Formula, Case, Theory, Remark, Shortest distance reached between the projectile and any hydrogen atom [Å], Shortest distance reached between the projectile and any silicon atom [Å], Highest single-atom silicon recoil energy in the target [eV], Highest single-atom hydrogen recoil energy in the target [eV]
Si(100)-(2×1) with H-saturated dimers (1 H on each dimer Si), "one impact of a neutral 50 eV Ar atom, along the surface normal, aimed 0.1 Å off the midpoint of the widest opening between the top atoms, line of flight 1.91 Å from Si 1.2 Å down and 0.15 Å from Si 2.5 Å down from the top, substrate at 0 K", r²SCAN molecular dynamics, "one trajectory, not a mean", 2.73, 1.38, 36.43, 0.09